GaNi$_4$Zr$_2$Sb in P-3m1, no. 164, neutral point defect V$_\text{Sb}$, 32-atom cell by r2SCAN -> DOS near E$_F$ (about ±0.4 eV) 0.542 states/eV per atom
SnCu$_3$ in P6$_3$/mmc, no. 194, point defect Zr$_\text{Sn}$, 1 in 6 by PBEsol -> DOS near E$_F$ (about ±0.4 eV) 0.325 states/eV per atom
BiPtHf$_6$ in Pm-3, no. 200, point defect Pd$_\text{Pt}$, 1 in 4 by r2SCAN+rVV10 -> DOS near E$_F$ (about ±0.4 eV) 0.781 states/eV per atom
A15 AuV$_3$, point defect In$_\text{Au}$, 1 in 8 by r2SCAN+D3(BJ)-ATM -> DOS near E$_F$ (about ±0.4 eV) 1.278 states/eV per atom
NbMo3C4 in Fmm2 by r2SCAN -> DOS near E$_F$ (about ±0.4 eV) 0.375 states/eV per atom
IrNb in Pmma, no. 51, point defect Hf$_\text{Nb}$ (site 1 of 2), 1 in 12 by r2SCAN+SOC -> DOS near E$_F$ (about ±0.4 eV) 0.854 states/eV per atom
AlAg$_4$Mg$_3$ in I4/mmm, no. 139 by PBEsol -> DOS near E$_F$ (about ±0.4 eV) 0.235 states/eV per atom
Hf2Ti3CN4 in I4mm, P substituting for N (site 2 of 4), 1 in 20 by HISS -> DOS near E$_F$ (about ±0.4 eV) 0.290 states/eV per atom
BiCuAu$_5$ in P4/mmm, no. 123, point defect Ni$_\text{Cu}$, 1 in 4 by r2SCAN+rVV10 -> DOS near E$_F$ (about ±0.4 eV) 0.392 states/eV per atom
ZrScPSe in R3m, no. 160 by r2SCAN+D3(BJ) -> DOS near E$_F$ (about ±0.4 eV) 0.312 states/eV per atom
Al$_2$Pt$_3$La in P6/mmm, no. 191, neutral point defect Al$_\text{i}$, 36-atom cell by r2SCAN -> DOS near E$_F$ (about ±0.4 eV) 0.379 states/eV per atom
PtCaP in P-3m1, no. 164 by r2SCAN (remark: doubtful) -> DOS near E$_F$ (about ±0.4 eV) 0.493 states/eV per atom
Ca2Au3InGa4 in P-4m2 by r2SCAN -> DOS near E$_F$ (about ±0.4 eV) 0.361 states/eV per atom
Pt$_5$Fe in P-62m, no. 189, point defect Zn$_\text{Fe}$, 1 in 6 by r2SCAN -> DOS near E$_F$ (about ±0.4 eV) 0.917 states/eV per atom, spin polarization near the Fermi level -16.38 %, M$_{tot}$ per cell 27.68 μ_B, largest on-site spin moment 3.570 μ_B
GaGeSb in P-3m1, no. 164, neutral point defect Sb$_\text{Ge}$, 24-atom cell by rVV10 -> DOS near E$_F$ (about ±0.4 eV) 0.175 states/eV per atom
Ta$_2$ScSr$_3$O$_9$ in P-3m1, no. 164, point defect K$_\text{Sr}$ (site 2 of 2), 1 in 6 by PBEsol -> DOS near E$_F$ (about ±0.4 eV) 0.144 states/eV per atom
GaHf$_4$AsN$_2$ in P-6m2, no. 187, neutral point defect Hf$_\text{i}$, 32-atom cell by MS-PBEl -> DOS near E$_F$ (about ±0.4 eV) 0.356 states/eV per atom
ZnAlMn$_2$ in P4/mmm, no. 123 by HSE06 -> DOS near E$_F$ (about ±0.4 eV) 0.269 states/eV per atom, spin polarization near the Fermi level -22.06 %, largest on-site spin moment 4.200 μ_B
Al$_4$PtCa in P2$_1$/m, no. 11, point defect Zn$_\text{Al}$ (4-fold site), 1 in 16 by SCAN+rVV10 -> DOS near E$_F$ (about ±0.4 eV) 0.315 states/eV per atom
PtYCa$_2$Sr in P4/mmm, no. 123, neutral point defect Y$_\text{i}$, 30-atom cell by r2SCAN (remark: doubtful: the cell, or its vacuum, may be too small for this result) -> DOS near E$_F$ (about ±0.4 eV) 0.972 states/eV per atom
SrY2Sn9 in P4/mmm, In substituting for Sn (site 1 of 4), 1 in 18 by PBEsol -> DOS near E$_F$ (about ±0.4 eV) 0.451 states/eV per atom
Ga$_2$TaSr$_3$O$_9$ in P-3m1, no. 164, point defect Si$_\text{Ga}$, 1 in 4 by PBEsol -> DOS near E$_F$ (about ±0.4 eV) 0.319 states/eV per atom
La3RhAl3Ge2 in P31m, neutral Ge vacancy, 27-atom cell by r2SCAN -> DOS near E$_F$ (about ±0.4 eV) 0.492 states/eV per atom
WB2 in R-3m, neutral O interstitial, 36-atom cell by r2SCAN -> DOS near E$_F$ (about ±0.4 eV) 0.179 states/eV per atom
Sc$_4$SeTe$_5$ in C2/m, no. 12, point defect Bi$_\text{Se}$, 1 in 4 by vdW-DF3-opt1 -> DOS near E$_F$ (about ±0.4 eV) 0.258 states/eV per atom
ScY$_2$As$_2$ in P4/mbm, no. 127, point defect Sb$_\text{As}$, 1 in 12 by LDA -> DOS near E$_F$ (about ±0.4 eV) 0.779 states/eV per atom
BiAg$_2$SrF$_8$ in P-1, no. 2 by r2SCAN+SOC (remark: doubtful: the average over energy may be far from the value at the Fermi level itself, and can even change the other way) -> DOS near E$_F$ (about ±0.4 eV) 0.489 states/eV per atom
Zr$_5$Sb$_3$Se in P6$_3$/mcm, no. 193, neutral point defect Se$_\text{i}$, 36-atom cell by OFR2 -> DOS near E$_F$ (about ±0.4 eV) 0.575 states/eV per atom
Ni$_2$MgCa$_2$O$_6$ in Amm2, no. 38 by BEEF-vdW -> DOS near E$_F$ (about ±0.4 eV) 0.320 states/eV per atom, spin polarization near the Fermi level 26.30 %, largest on-site spin moment 0.703 μ_B
Ta2WSe2Te4 in P3m1, neutral Ta vacancy (site 2 of 2), 36-atom cell by rVV10 (remark: doubtful: the cells may differ in a second way, such as a distortion that only some of them made, so their differences needn't come from the stated change) -> DOS near E$_F$ (about ±0.4 eV) 0.483 states/eV per atom
Ni$_3$BaP$_2$ in C2/m, no. 12 by WC -> DOS near E$_F$ (about ±0.4 eV) 0.674 states/eV per atom
YPo in Fm-3m, no. 225 by LDA+SOC -> DOS near E$_F$ (about ±0.4 eV) 0.688 states/eV per atom